Simulation summary

Q: What does a fit to the RPA's screening (on r2SCAN's bands) give for pyrite-type zinc diselenide?
A: The range-separation parameter is 1.27 Å⁻¹.

Q: What does a fit to the RPA's screening (on r2SCAN's bands) give for tetragonal AgCd2AlSe4 (space group I-42m)?
A: The range-separation parameter is 1.19 Å⁻¹.

Task: estimate the a fit to the RPA's screening (on r2SCAN's bands) result for M'-type yttrium tantalate.
Answer: range-separation parameter 1.46 Å⁻¹